Compound, System, Theory, Remark, 0 K thermochemical limit for the reaction [eV]
H⁺ fragment ion production via e⁻ + SiHCl2 → SiCl2 + H⁺ + 2e⁻ in the gas phase, -, r2SCAN-D4//ωB97X-D3(BJ), not checked against measurements, 15.82
ion-pair production in the gas phase (e + CuCl(PH3) → Cu(PH3)⁺ + Cl⁻ + e), -, r2SCAN-D4//ωB97X-D3(BJ), not checked against measurements, 7.58
the gas-phase dissociative ionization e⁻ + GaFI2 → GaI2⁺ + F + 2 e⁻, -, B2GP-PLYP-D3(BJ)//ωB97X-D3(BJ), not checked against measurements, 12.34
the gas-phase dissociative electron attachment e⁻ + GaF3(NHMe2) → GaF2(NHMe2) + F⁻, -, r2SCAN-D4//ωB97X-D3(BJ), not checked against measurements, 2.31
the gas-phase ion-pair formation e⁻ + Y(iPr-fmd)2 → Y(iPr-fmd)⁺ + iPr-fmd⁻ + e⁻, "iPr-fmd: N,N'-diisopropylformamidinato", PBE0-D3(BJ)//ωB97X-D3(BJ), not checked against measurements, 7.66
capture of a free electron by vapor-phase InCl2(OSiH3) with dissociation to InCl2⁻ + SiH3O, -, CCSD(T)//ωB97X-D3(BJ), not checked against measurements, 0.45
MoF4(NH2)⁻ + F dissociation channel of electron attachment to an isolated MoF5(NH2) molecule, -, CCSD(T)//ωB97X-D3(BJ), not checked against measurements; some of this molecule's thresholds have a large triples correction, 0.67
the gas-phase dissociative electron attachment e⁻ + SiMe2Br2 → SiMeBr2 + CH3⁻, -, PBE0-D3(BJ)//ωB97X-D3(BJ), not checked against measurements, 3.82
gas-phase dissociative electron attachment e⁻ + BMe3(OH2) → BMe2(OH2) + CH3⁻, -, PBE0-D3(BJ)//ωB97X-D3(BJ), not checked against measurements, 4.18
H⁺ fragment ion production via e⁻ + HO2 → O2 + H⁺ + 2e⁻ in the gas phase, parent molecule: hydroperoxyl radical, r2SCAN-D4//ωB97X-D3(BJ), not checked against measurements, 15.48
gas-phase ion-pair formation e⁻ + MoO2Cl(NEt2) → MoO2(NEt2)⁺ + Cl⁻ + e⁻, -, B2GP-PLYP-D3(BJ)//ωB97X-D3(BJ), not checked against measurements, 8.50
gas-phase dissociative ionization e⁻ + ZnCl(StBu) → Zn(StBu)⁺ + Cl + 2 e⁻, -, ωB97M-V//ωB97X-D3(BJ), not checked against measurements, 12.02
the gas-phase dissociative electron attachment e⁻ + InMe(OiPr) → InMe + OiPr⁻, -, PBE0-D3(BJ)//ωB97X-D3(BJ), not checked against measurements, 0.24
gas-phase ion-pair formation e⁻ + Si(OMe)3(OAc) → Si(OMe)2(OAc)⁺ + OCH3⁻ + e⁻, -, r2SCAN-D4//ωB97X-D3(BJ), not checked against measurements, 8.91
SnCl2⁻ + F dissociation channel of electron attachment to an isolated SnFCl2 molecule, -, ωB97M-V//ωB97X-D3(BJ), not checked against measurements, 1.28
gas-phase dissociative ionization e⁻ + MgCp2 → MgCp⁺ + Cp + 2 e⁻, -, r2SCAN-D4//ωB97X-D3(BJ), not checked against measurements, 9.93
ion-pair production in the gas phase (e + CH3CHF → C2H3F⁺ + H⁻ + e), parent molecule: 1-fluoroethyl radical, B2GP-PLYP-D3(BJ)//ωB97X-D3(BJ), not checked against measurements, 11.16
gas-phase ion-pair formation e⁻ + SeCl(NEtMe) → Se(NEtMe)⁺ + Cl⁻ + e⁻, -, ωB97M-V//ωB97X-D3(BJ), not checked against measurements, 6.59
gas-phase dissociative electron attachment e⁻ + Ru(acac)3 → Ru(acac)2⁻ + acac, acac: acetylacetonato, ωB97M-V//ωB97X-D3(BJ), not checked against measurements, 2.22
ion-pair production in the gas phase (e + MoBr2(CO) → MoBr(CO)⁺ + Br⁻ + e), -, CCSD(T)//ωB97X-D3(BJ), not checked against measurements, 7.66
gas-phase dissociative ionization e⁻ + Zn(iBu) → Zn⁺ + iBu + 2 e⁻, -, r2SCAN-D4//ωB97X-D3(BJ), not checked against measurements, 10.01
"process H3PO3(g) + e⁻ → HOPHO2⁺(g, rearranged) + H(g) + 2e⁻", parent molecule: phosphonic acid, CCSD(T)//ωB97X-D3(BJ), not checked against measurements, 12.03
gas-phase dissociative electron attachment e⁻ + pyrazine → C4H3N2 (SMILES [c]1cnccn1) + H⁻, -, r2SCAN-D4//ωB97X-D3(BJ), not checked against measurements, 3.66
AlCl(NC4H8)⁻ + Cl dissociation channel of electron attachment to an isolated AlCl2(NC4H8) molecule, ligand: pyrrolidino, PBE0-D3(BJ)//ωB97X-D3(BJ), not checked against measurements, 3.30
"dissociative electron ionisation of an isolated Al(SiCl3)Cl2 molecule into Al(SiCl3)Cl⁺, atomic chlorine and 2 outgoing electrons", -, PBE0-D3(BJ)//ωB97X-D3(BJ), not checked against measurements, 12.05
gas-phase dissociative electron attachment e⁻ + MgHEt → MgEt⁻ + H, -, CCSD(T)//ωB97X-D3(BJ), not checked against measurements, 2.01
reaction GeH3(OH)(g) + e⁻ → GeH3(g) + OH⁻(g), -, ωB97M-V//ωB97X-D3(BJ), not checked against measurements, 2.49
gas-phase ion-pair formation e⁻ + ScMe2(OH) → ScMe2⁺ + OH⁻ + e⁻, -, r2SCAN-D4//ωB97X-D3(BJ), not checked against measurements, 9.72
gas-phase dissociative electron attachment e⁻ + SiCl3(StBu) → SiCl3⁻ + StBu, -, r2SCAN-D4//ωB97X-D3(BJ), not checked against measurements, 0.83
dissociation of an isolated TaH5 molecule into TaH4 and H⁻ upon capture of a free electron, -, PBE0-D3(BJ)//ωB97X-D3(BJ), not checked against measurements, 2.01
gas-phase electron-impact dissociative ionization AlCl(OH) + e⁻ → OH⁺ + AlCl + 2e⁻, -, r2SCAN-D4//ωB97X-D3(BJ), not checked against measurements, 16.62
"NO⁻ formation from gaseous W(CO)2(NO) by electron-induced ion-pair dissociation, leaving W(CO)2⁺", -, B2GP-PLYP-D3(BJ)//ωB97X-D3(BJ), not checked against measurements; spin-contaminated; a ground state's spin is unsure, 10.90